amorphous InGaZnO4, In atom (bonded to 5 O; 3.24 Å from the defect) at an O vacancy holding one H (charge +1; as H on metal; the missing O was bonded to 2 Ga and 1 Zn; nearest metals Ga at 1.8 Å, Zn at 2.0 Å, Ga at 2.8 Å, In at 2.9 Å and In at 3.4 Å)
functional: r²SCAN
remark: such values missed their lab check, which had only other elements; a learned potential made the glass; includes a lasting rearrangement of the glass; the sign means little, as η is near 1
quadrupole coupling C_Q of ¹¹⁵In: 228 MHz
field-gradient asymmetry η: 0.96

a-In–Ga–Zn–O with cation ratio In:Ga:Zn = 2:1:1, In atom (bonded to 6 O; 3.15 Å from the defect) at interstitial H (charge +1; as a hydroxyl; nearest metals Ga at 2.4 Å, In at 2.5 Å, Zn at 2.6 Å, In at 2.6 Å and Zn at 3.0 Å)
functional: HSE06 on r²SCAN geometries
remark: such values missed their lab check, which had only other elements; a learned potential made the glass
quadrupole coupling C_Q of ¹¹⁵In: 174 MHz